Simulation summary

compound & space group & system & method & remark & calculated E_g [eV] & expt. \\
\hline
ordered In0.4Ga0.6As & R3m & +3% (0001) biaxial strain, out-of-plane dimension fixed & DFT-r2SCAN & doubtful: the gap is so narrow that the bands may be crossed or inverted & 0.13 & In0.4Ga0.6As (alloy, F-43m): band gap = 0.9 eV (polycrystal, direct, n-type, extrapolated to 0 K, optical absorption) \\